Computed values

| Formula | Symmetry | Functional | Mean atomic volume [Å^3/atom] |
|---|---|---|---|
| cubic Ti4Mn | P213 | r2SCAN | 16.7 |
| monoclinic Ga2Al3O8 | C2/m | r2SCAN | 9.7 |
| monoclinic ZrAg3Si | P21/m | r2SCAN | 17.5 |
| rhombohedral Be4BC2N | R-3m | r2SCAN | 7.7 |
| cubic Mn2CuHg | Fm-3m | r2SCAN | 15.7 |
| triclinic BiCrBPTe6 | P1 | r2SCAN | 30.7 |
| ScSbS3 | Pnma | r2SCAN+rVV10 | 21.5 |
| monoclinic As4Te4 | P21/c | r2SCAN+rVV10 | 32.0 |